compound; space group; theory; calculated lowest direct band-gap energy E_dir [eV]
SnSi3Ge4; Pm; HLE17; 0.500